First-principles data

N2O4 (P21/c) by r2SCAN+rVV10 -> c_v at 298 K 1.01 J/g·K